Simulation summary

At the GAM level, Sn incorporated on the Ti sublattice in ZrTi$_{2}$N (zirconium titanium nitride) in Cmmm, orthorhombic (1 out of 18) shows a DOS within ~0.4 eV of E$_{F}$ of 0.632 states/eV per atom.

At the DFT (LDA) level, cubic titanium trialuminide shows a DOS within ~0.4 eV of E$_{F}$ of 0.552 states/eV per atom.

According to DFT-PBEsol, In$_{5}$CP$_{2}$N$_{2}$ in C2/m, monoclinic has a DOS within ~0.4 eV of E$_{F}$ of 0.427 states/eV per atom.

According to vdW-DF2, a neutral Fe monovacancy in Ta$_{4}$FeP (tantalum iron phosphide) in P4/mcc, tetragonal (24-atom host supercell) has a DOS within ~0.4 eV of E$_{F}$ of 0.869 states/eV per atom.

According to optB88-vdW, a neutral Cr monovacancy (14-fold site) in V-Cr compound V$_{2}$Cr$_{3}$ in I4/mmm, tetragonal (25-atom host supercell) has a DOS within ~0.4 eV of E$_{F}$ of 0.941 states/eV per atom.

According to PBEsol+SOC, Ni2Cu3Ag3Al2 in Pm has a DOS within ~0.4 eV of E$_{F}$ of 0.644 states/eV per atom, a largest local spin magnetic moment μ$_{spin}$ of 0.228 μB and a maximum on-site orbital magnetic moment (absolute value) of 0.025 μB.

At the rev-vdW-DF2 level, Li incorporated on the Cu sublattice in Cu3Au-type Cu$_{3}$Pd (8.33% Li doping) shows a DOS within ~0.4 eV of E$_{F}$ of 0.339 states/eV per atom.

At the DFT-HSE06 level, Sn incorporated on the Te sublattice in 1T-platinum ditelluride (5.56% Sn doping) shows a DOS within ~0.4 eV of E$_{F}$ of 0.241 states/eV per atom.

According to DFT-PBEsol, As on a lattice site in body-centered cubic niobium (6.25% As doping) has a DOS within ~0.4 eV of E$_{F}$ of 1.129 states/eV per atom.

According to DFT-r2SCAN, Br incorporated on the S sublattice (site 4 of 4) in Pt$_{3}$TaS$_{4}$Se$_{4}$ in P3m1, trigonal (1 out of 12) has a DOS within ~0.4 eV of E$_{F}$ of 0.190 states/eV per atom.

At the DFT-PBEsol level, KHg$_{4}$Bi$_{2}$As (potassium mercury bismuth arsenide) in P4/mmm, tetragonal (remark: doubtful) shows a DOS within ~0.4 eV of E$_{F}$ of 0.408 states/eV per atom.

At the DFT-r2SCAN level, Pb incorporated on the W sublattice in WGe$_{2}$ (tungsten digermanide) in I4/mmm, tetragonal (11.1% Pb doping) shows a DOS within ~0.4 eV of E$_{F}$ of 0.265 states/eV per atom.

According to BEEF-vdW, Fe4Cu2Al3Ga3 in I4/mmm has a DOS within ~0.4 eV of E$_{F}$ of 0.850 states/eV per atom and a largest local spin magnetic moment μ$_{spin}$ of 0.000 μB.

At the DFT-PBEsol level, Ti2GaN in P63/mmc shows a DOS within ~0.4 eV of E$_{F}$ of 0.426 states/eV per atom.

According to DFT-r2SCAN, TaMn$_{2}$Si (tantalum manganese silicide) in Fm-3m, cubic has a DOS within ~0.4 eV of E$_{F}$ of 0.624 states/eV per atom, a spin polarization P close to the Fermi level of -88.55 % and a largest local spin magnetic moment μ$_{spin}$ of 0.656 μB.

At the DFT-HSE06 level, a neutral Ge monovacancy (5-fold site) in Pd$_{4}$La$_{2}$Ge$_{3}$Si in P-4m2, tetragonal (30-atom host supercell) shows a DOS within ~0.4 eV of E$_{F}$ of 0.422 states/eV per atom.

According to mBEEF, Zr$_{3}$Hf$_{4}$C$_{2}$N$_{5}$ in P1, triclinic has a DOS within ~0.4 eV of E$_{F}$ of 0.266 states/eV per atom.

At the HSEsol level, the Ti-Co-Bi compound Ti$_{4}$CoBi$_{2}$ in I4/mcm, tetragonal shows a DOS within ~0.4 eV of E$_{F}$ of 0.524 states/eV per atom.

At the BLYP level, the La-Ag-Al compound LaAg$_{3}$Al$_{2}$ in P6/mmm, hexagonal shows a DOS within ~0.4 eV of E$_{F}$ of 0.589 states/eV per atom.

At the DFT-r2SCAN level, the Ir-Co-Ni compound IrCo$_{14}$Ni in P4/mmm, tetragonal shows a DOS within ~0.4 eV of E$_{F}$ of 0.805 states/eV per atom, a spin polarization P close to the Fermi level of -65.47 % and a largest local spin magnetic moment μ$_{spin}$ of 2.002 μB.

According to r2SCAN+rVV10, a neutral C interstitial in PdCu in R-3m (32-atom cell) has a DOS within ~0.4 eV of E$_{F}$ of 0.453 states/eV per atom.

At the DFT-PBEsol level, Mg$_{6}$Y$_{4}$SiGe$_{3}$ in P1, triclinic shows a DOS within ~0.4 eV of E$_{F}$ of 0.496 states/eV per atom and an enthalpy of mixing ΔH$_{mix}$ from the C2/m end members Y$_{2}$Mg$_{3}$Si$_{2}$ and Y$_{2}$Mg$_{3}$Ge$_{2}$ of 1.193 meV atom⁻¹.

According to DFT-r2SCAN, a neutral Zr-on-Zn antisite in Zr5ZnSb3 in P63/mcm (36-atom cell) has a DOS within ~0.4 eV of E$_{F}$ of 0.567 states/eV per atom.

According to GAM, S incorporated on the O sublattice in CuO (cupric oxide) in P4$_{2}$/mmc, tetragonal (1 out of 16) (remark: doubtful: a missing or small moment may come from starting with too little spin, or none) has a DOS within ~0.4 eV of E$_{F}$ of 0.582 states/eV per atom.